Simulation summary

## the gas-phase reaction Sc(hfac)3 → Sc(hfac)2 + hfac, hfac: hexafluoroacetylacetonato
PBE0-D3(BJ) results
remark: not checked against measurements; the functionals disagree widely
bond dissociation enthalpy at 298 K: 423.2 kJ/mol
reaction entropy at a temperature of 298 K and a pressure of 1 bar: 218 J/(mol K)

## gas-phase reaction Ge(NMe2)2(OiPr)2 → Ge(NMe2)(OiPr)2 + NMe2
CCSD(T)//PBE0-D3(BJ) results
remark: not checked against measurements
bond dissociation enthalpy at 298 K: 328.3 kJ/mol

## gas-phase reaction GeMe(OMe)3 → GeMe(OMe)2 + OMe
r2SCAN-D4//PBE0-D3(BJ) results
remark: not checked against measurements
bond dissociation enthalpy at 298 K: 354.0 kJ/mol

## gas-phase reaction HfMe(OMe)3 → Hf(OMe)3 + Me
ωB97M-V//PBE0-D3(BJ) results
remark: not checked against measurements
bond dissociation enthalpy at 298 K: 327.6 kJ/mol
Gibbs free energy of reaction at 298 K and 1 bar: 272 kJ/mol
Gibbs free energy of reaction at 500 K and 1 bar: 233 kJ/mol
Gibbs free energy of reaction at 700 K and 1 bar: 194 kJ/mol

## the gas-phase reaction BMe(NMe2)2 → B(NMe2)2 + Me
r2SCAN-D4//PBE0-D3(BJ) results
remark: not checked against measurements
bond dissociation enthalpy at 298 K: 384.4 kJ/mol

## gas-phase reaction BF3(NMe3) → BF3 + NMe3
PBE0-D3(BJ) results
remark: this method missed its lab check
bond dissociation enthalpy at 298 K: 115.8 kJ/mol
reaction entropy at a temperature of 298 K and a pressure of 1 bar: 176 J/(mol K)

## gas-phase reaction AlI → Al + I
ωB97M(2)//PBE0-D3(BJ) results
remark: not checked against measurements
bond dissociation enthalpy at 298 K: 361.2 kJ/mol

## gas-phase reaction GaMe3(PH3) → GaMe3 + PH3
r2SCAN-D4//PBE0-D3(BJ) results
remark: this method missed its lab check
bond dissociation enthalpy at 298 K: 32.6 kJ/mol

## gas-phase reaction LaCp2(NHMe) → LaCp2 + NHMe
PBE0-D3(BJ) results
remark: not checked against measurements
bond dissociation enthalpy at 298 K: 344.9 kJ/mol
reaction entropy at a temperature of 298 K and a pressure of 1 bar: 151 J/(mol K)

## gas-phase reaction AlCl2(OEt) → AlCl2 + OEt
ωB97M-V//PBE0-D3(BJ) results
remark: not checked against measurements
bond dissociation enthalpy at 298 K: 470.7 kJ/mol
Gibbs free energy of reaction at 298 K and 1 bar: 419 kJ/mol
Gibbs free energy of reaction at 500 K and 1 bar: 381 kJ/mol
Gibbs free energy of reaction at 700 K and 1 bar: 343 kJ/mol

## gas-phase reaction SnHEt3 → SnEt3 + H
PBE0-D3(BJ) results
bond dissociation enthalpy at 298 K: 304.4 kJ/mol
reaction entropy at a temperature of 298 K and a pressure of 1 bar: 109 J/(mol K)

## gas-phase reaction MnCl2 → MnCl + Cl
CCSD(T)//PBE0-D3(BJ) results
bond dissociation enthalpy at 298 K: 432.7 kJ/mol

## the gas-phase reaction AlF3(NH2Me) → AlF3 + MeNH2
PBE0-D3(BJ) results
remark: this method missed its lab check
bond dissociation enthalpy at 298 K: 180.8 kJ/mol
reaction entropy at a temperature of 298 K and a pressure of 1 bar: 149 J/(mol K)

## gas-phase reaction Ni(PMe3)4 → Ni(PMe3)3 + PMe3
PBE0-D3(BJ) results
remark: this method missed its lab check
bond dissociation enthalpy at 298 K: 148.7 kJ/mol
reaction entropy at a temperature of 298 K and a pressure of 1 bar: 231 J/(mol K)

## gas-phase reaction AlF3(AsH3) → AlF3 + AsH3
ωB97M(2)//PBE0-D3(BJ) results
remark: this method missed its lab check
bond dissociation enthalpy at 298 K: 66.9 kJ/mol

## gas-phase reaction Li(OiPr) → Li + OiPr
ωB97M-V//PBE0-D3(BJ) results
remark: not checked against measurements
bond dissociation enthalpy at 298 K: 382.1 kJ/mol
Gibbs free energy of reaction at 298 K and 1 bar: 347 kJ/mol
Gibbs free energy of reaction at 500 K and 1 bar: 322 kJ/mol
Gibbs free energy of reaction at 700 K and 1 bar: 298 kJ/mol

## gas-phase reaction BH → B + H
PBE0-D3(BJ) results
remark: not checked against measurements
bond dissociation enthalpy at 298 K: 330.2 kJ/mol
reaction entropy at a temperature of 298 K and a pressure of 1 bar: 96 J/(mol K)

## the gas-phase reaction W(CO)5(NCMe) → W(CO)4(NCMe) + CO, NCMe: acetonitrile
PBE0-D3(BJ) results
remark: this method missed its lab check
bond dissociation enthalpy at 298 K: 186.1 kJ/mol
reaction entropy at a temperature of 298 K and a pressure of 1 bar: 178 J/(mol K)

## the gas-phase reaction BCl3(PH3) → BCl3 + PH3
PBE0-D3(BJ) results
remark: this method missed its lab check
bond dissociation enthalpy at 298 K: 35.3 kJ/mol
reaction entropy at a temperature of 298 K and a pressure of 1 bar: 146 J/(mol K)

## gas-phase reaction InMe2(SiH3) → InMe(SiH3) + Me
ωB97M-V//PBE0-D3(BJ) results
remark: not checked against measurements
bond dissociation enthalpy at 298 K: 265.5 kJ/mol
Gibbs free energy of reaction at 298 K and 1 bar: 225 kJ/mol
Gibbs free energy of reaction at 500 K and 1 bar: 195 kJ/mol
Gibbs free energy of reaction at 700 K and 1 bar: 165 kJ/mol

## gas-phase reaction SiMeF3 → SiMeF2 + F
ωB97M(2)//PBE0-D3(BJ) results
bond dissociation enthalpy at 298 K: 682.3 kJ/mol

## the gas-phase reaction ScCl3(NCMe) → ScCl3 + MeCN, NCMe: acetonitrile
CCSD(T)//PBE0-D3(BJ) results
remark: not checked against measurements
bond dissociation enthalpy at 298 K: 140.0 kJ/mol

## gas-phase reaction AsMe2(OSiMe3) → AsMe2 + OSiMe3
r2SCAN-D4//PBE0-D3(BJ) results
remark: not checked against measurements
bond dissociation enthalpy at 298 K: 342.9 kJ/mol

## gas-phase reaction RuCl4 → RuCl3 + Cl
CCSD(T)//PBE0-D3(BJ) results
remark: not checked against measurements; a ground state's spin is unsure; the program warned about an electronic state
bond dissociation enthalpy at 298 K: 246.8 kJ/mol

## gas-phase reaction Ti(SiMe3)(OMe)3 → Ti(OMe)3 + SiMe3
ωB97M(2)//PBE0-D3(BJ) results
remark: not checked against measurements
bond dissociation enthalpy at 298 K: 202.7 kJ/mol

## gas-phase reaction MoF4(OH) → MoF4 + OH
PBE0-D3(BJ) results
remark: not checked against measurements
bond dissociation enthalpy at 298 K: 323.6 kJ/mol
reaction entropy at a temperature of 298 K and a pressure of 1 bar: 160 J/(mol K)

## gas-phase reaction AsMe2(NHMe) → AsMe2 + NHMe
PBE0-D3(BJ) results
remark: not checked against measurements
bond dissociation enthalpy at 298 K: 252.2 kJ/mol
reaction entropy at a temperature of 298 K and a pressure of 1 bar: 178 J/(mol K)

## gas-phase reaction COF2 → COF + F
PBE0-D3(BJ) results
bond dissociation enthalpy at 298 K: 503.3 kJ/mol
reaction entropy at a temperature of 298 K and a pressure of 1 bar: 149 J/(mol K)

## gas-phase reaction ZrCl2 → ZrCl + Cl
ωB97M(2)//PBE0-D3(BJ) results
remark: not checked against measurements; a ground state's spin is unsure; spin-orbit coupling is treated only roughly
bond dissociation enthalpy at 298 K: 526.7 kJ/mol

## gas-phase reaction BCl2Br → BClBr + Cl
ωB97M(2)//PBE0-D3(BJ) results
remark: not checked against measurements
bond dissociation enthalpy at 298 K: 495.3 kJ/mol

## gas-phase reaction BMe2(NSi2H6) → BMe2 + NSi2H6, NSi2H6: disilylamido
CCSD(T)//PBE0-D3(BJ) results
remark: not checked against measurements
bond dissociation enthalpy at 298 K: 567.8 kJ/mol

## the gas-phase reaction Al(OH)2 → Al(OH) + OH
ωB97M(2)//PBE0-D3(BJ) results
remark: not checked against measurements
bond dissociation enthalpy at 298 K: 324.3 kJ/mol